wurtzite-stannite copper cadmium germanium sulfide, -0.5% isotropic strain within the (010) plane | DFT (PBEsol) | computed VBM–CBM gap: 0.49 eV [lab value: unstrained Cu2CdGeS4 (wurtz-stannite, Pmn21): band gap = 2.0 eV (300 K, average or recommended value)]